| Crystal | Symmetry | Case | Method | Remark | Mean density of states in a window of roughly ±0.2 eV centred on EF [states/eV per atom] |
|---|---|---|---|---|---|
| CaNiCN | - | (100) film, about 9 Å thick (on the ordered crystal's own axes), with Pb for the outermost Ca | GGA-PBEsol | doubtful | 0.300 |
| Zr3Au2Zn4 | C2/m | (001) surface, 21.0 Å film | BEEF-vdW | - | 0.730 |
| MoN2Ti3 | C2/m, no. 12 | (110) surface plane, slab thickness = 11.3 Å | r²SCAN | - | 0.661 |
| Ag2InSr2 | P4/mbm, no. 127 | (100) surface plane, slab thickness = 8.1 Å | HISS | doubtful | 0.524 |